First-principles data

Within r²SCAN, Sn_i (q = 0) in orthorhombic SnPd2Sr5 (Fmmm) (32-atom cell) (remark: doubtful: a label or description may not fit the structure that was computed) is found to have an electronic DOS in a window of about ±0.4 eV centered on the Fermi energy of 0.507 states/eV per atom.
Within GGA-PBEsol, cubic Cu4ScMg (F-43m) is found to have an electronic DOS in a window of about ±0.4 eV centered on the Fermi energy of 0.509 states/eV per atom.
Within r²SCAN, tetragonal Zn2TiMg (P4/mmm) is found to have an electronic DOS in a window of about ±0.4 eV centered on the Fermi energy of 0.527 states/eV per atom.
Within r²SCAN+SOC, Mo_Nb (q = 0) (8-fold site) in tetragonal AgRu4MoNb2 (P4/mmm) (32-atom cell) is found to have an electronic DOS in a window of about ±0.4 eV centered on the Fermi energy of 0.692 states/eV per atom.
Within MGGAC, Rh_Al (q = 0) (next to 8 Rh) in tetragonal Al4PtRh3 (P4/mmm) (32-atom cell) is found to have an electronic DOS in a window of about ±0.4 eV centered on the Fermi energy of 0.398 states/eV per atom.
Within GGA-PBEsol, La_Ti in δ′-dititanium nitride (1 in 20) is found to have an electronic DOS in a window of about ±0.4 eV centered on the Fermi energy of 0.567 states/eV per atom.
SnPt15Al8 (Cm) was studied in HISS, where its electronic DOS in a window of about ±0.4 eV centered on the Fermi energy equals 0.207 states/eV per atom.
Zn_Al in tetragonal AlFe4Si3 (P4/mmm) (1 in 4) was studied in r²SCAN, where its electronic DOS in a window of about ±0.4 eV centered on the Fermi energy equals 0.502 states/eV per atom.